DFT results

crystal & symmetry & case & functional & surface energy per unit area [J m⁻²] \\
\hline
rhombohedral ordered Mg$_{0.5}$Hg$_{0.5}$Te & R3m & (01$\bar{1}$8) surface & r2SCAN & 0.26 \\